[r²SCAN+rVV10] BaMgBiF (P4/nmm), (101) surface, ending in Bi over MgF: outer atoms move out from slab middle (Bi) = 0.09 Å
[r²SCAN+rVV10] (100)-oriented Br3CaRb surface (#62), top layer 2 Br, then Rb: outer atoms move out from slab middle (Br) = -0.19 Å
[DFT (r2SCAN)] (111)-oriented double perovskite Ba2LiO6Os surface, top layer half a layer of Li, then BaO3: outer atoms move out from slab middle (Li) = -0.58 Å
[r²SCAN+U+rVV10] (20-1)-oriented MnC2O4·2H2O surface (#15), top layer 2 H, then O and MnC2O4: outer atoms move out from slab middle (H) = -0.06 Å
[DFT (r2SCAN)] (010)-oriented GaH4Na surface (#63), top layer 2 H, then NaGa: outer atoms move out from slab middle (H) = -0.01 Å
[DFT (r2SCAN)] (100)-oriented CoIn2Sc3 surface (#123), top layer half a layer of Sc, then CoIn2: outer atoms move out from slab middle (Sc) = -0.25 Å
[DFT (r2SCAN)] (110)-oriented Ge2HfO6 surface (#15), top layer O, then O and Hf: outer atoms move out from slab middle (O) = 0.15 Å
[DFT (r2SCAN)] (100)-oriented Ge3PdSr surface (#107), top layer Ge3PdSr, then Ge3PdSr: outer atoms move out from slab middle (Sr) = -0.08 Å, outer atoms move out from slab middle (Pd) = -0.21 Å
[DFT (r2SCAN)] (10-10)-oriented N3ScY2 surface (#164), top layer YN, then ScN: outer atoms move out from slab middle (Y) = -0.15 Å, outer atoms move out from slab middle (N) = -0.40 Å
[DFT (r2SCAN)] (11-20)-oriented Ba2LaO6Sb surface (#148), top layer half a layer of O, then O: outer atoms move out from slab middle (O) = -0.50 Å
[DFT (r2SCAN)] (10-10)-oriented BaGaO7ScZn3 surface (#186), top layer 2 O, then BaZnScO: outer atoms move out from slab middle (O) = -0.18 Å
[DFT (r2SCAN)] NaNdO2 (I41/amd), (101) surface, ending in Na over O: outer atoms move out from slab middle (Na) = -0.11 Å
[DFT (r2SCAN)] Zn2SiO4 (I-42d), (110) surface, ending in O over O and Zn: outer atoms move out from slab middle (O) = -0.12 Å
[r²SCAN+rVV10] (100)-oriented P6Sn2Sr5 surface (#55), top layer half a layer of Sr, then P: outer atoms move out from slab middle (Sr) = -0.28 Å
[DFT (r2SCAN)] titanite (CaO5SiTi) (#15), (110)-oriented surface, top layer O, then CaSiO: outer atoms move out from slab middle (O) = -0.34 Å
[DFT (r2SCAN)] (111)-oriented BCr surface (#63), top layer B, then Cr: outer atoms move out from slab middle (B) = -0.02 Å
[DFT (r2SCAN)] Ag2Mg2SeO6 (C2/m), (001) surface, ending in half a plane of Ag over 3 O: outer atoms move out from slab middle (Ag) = -0.51 Å
[DFT (r2SCAN)] (100)-oriented half-Heusler GdPtSb surface, top layer half a layer of Pt, then GdSb: outer atoms move out from slab middle (Pt) = -0.61 Å
[r²SCAN+rVV10] (010)-oriented C5H6O6U surface (#14), top layer H, then H, H, HC (out of H3C), O, O (out of CO), half a layer of C, half a layer of C, half a layer of C, C (out of CO), 2 H (out of H3C), 2 O and O: outer atoms move out from slab middle (H) = -0.62 Å
[DFT (r2SCAN)] (110)-oriented Pd5Y3 surface (#63), top layer Pd, then Pd and 2 Y: outer atoms move out from slab middle (Pd) = -0.27 Å
[DFT (r2SCAN)] (11-4)-oriented In2MgSc3 surface (#12), top layer In2MgSc3, then In2MgSc3: outer atoms move out from slab middle (Mg) = 0.13 Å
[DFT (r2SCAN)] (001)-oriented N6Sr3W2 surface (#139), top layer N, then Sr: outer atoms move out from slab middle (N) = -0.01 Å
[DFT (r2SCAN)] (110)-oriented cubic Laves phase Be2Nb surface, top layer half a layer of Be, then NbBe: outer atoms move out from slab middle (Be) = -0.27 Å
[DFT (r2SCAN)] (10-12)-oriented FeIrO6Zn surface (#163), top layer O, then 2 O, O and FeIr: outer atoms move out from slab middle (O) = 0.13 Å
[DFT (r2SCAN)] (110)-oriented GaNi3 surface (#221), top layer half a layer of Ni, then NiGa: outer atoms move out from slab middle (Ni) = -0.23 Å
[r²SCAN+U] Ni3Mo2O8(SeO3) (P-1), (100) surface, ending in O over Ni, O, O and MoO: outer atoms move out from slab middle (O) = 0.07 Å
[DFT (r2SCAN)] MnSn3 (Cmce), (100) surface, ending in 2 Sn over Mn: outer atoms move out from slab middle (Sn) = -0.05 Å
[DFT (r2SCAN)] (130)-oriented BaO10Sc2Si3 surface (#11), top layer O, then O and O: outer atoms move out from slab middle (O) = -0.33 Å
[DFT (r2SCAN)] orthorhombic ZnGeN2 (Pna21), (110) surface, ending in ZnN over Zn: outer atoms move out from slab middle (N) = 0.16 Å, outer atoms move out from slab middle (Zn) = -0.12 Å
[r²SCAN+U] (111)-oriented CaNi3O4 surface (#223), top layer half a layer of Ca, then Ni3O4: outer atoms move out from slab middle (Ca) = -0.09 Å
[DFT (r2SCAN)] (103)-oriented CaRh2Si2 surface (#139), top layer Rh, then Si: outer atoms move out from slab middle (Rh) = -0.21 Å
[DFT (r2SCAN)] (10-14)-oriented COZr2 surface (#166), top layer COZr2, then COZr2: outer atoms move out from slab middle (O) = 0.00 Å, outer atoms move out from slab middle (C) = 0.08 Å